{"compound": "Ti2Co3IrPt2", "space_group": "C2/m", "method": "DFT (PBEsol)", "energy of mixing from Ti2Co3Ir3 and Ti2Co3Pt3 in the R-3m structure [meV/atom]": 1.738, "Poisson's ratio (Hill average)": 0.203, "longitudinal speed of sound in a polycrystal [km/s]": 5.171, "transverse speed of sound in a polycrystal [km/s]": 3.156, "elastic Debye temperature [K]": 441.0}